ordered CdS0.8Se0.2 in R3m, -1% (0001) biaxial strain | DFT-PBEsol | cell volume per atom 25 Å³ per atom
In2 S1 Sn1 Te2 in P3m1 | DFT-PBEsol | E_f -0.3 eV atom⁻¹
In3GaAs3P in P4/mmm, +2.4% biaxial strain in the (001) plane, other dimensions held | mTASK | electronic density of states near the Fermi level (within about 0.2 eV) 0.504 states/eV per atom
lead bismuth tantalum oxide (Pb2BiTaO6) in P4/mmm, under 2 GPa | DFT-r2SCAN | electronic density of states near the Fermi level (within about 0.2 eV) 0.170 states/eV per atom
magnesium manganese selenide (MgMnSe2) in P4/mmm, under 5 GPa | DFT-r2SCAN (remark: not the ground state) | cell volume per atom 19 Å³ per atom
Zr2FeIr2CoAl2 in P-4m2, +1% uniaxial strain along [001] | DFT-PBEsol | net spin moment 0.1 μB per atom
C3NH5I, 2D sheet, lattice fixed to that of C3NH5Br | DFT-HSE06 | computed smallest valence-to-conduction band gap at the same k-point 4.663 eV
niobium tungsten sulfide (NbWS4) in P2/m | DFT (LDA) | computed bandgap 0.0 eV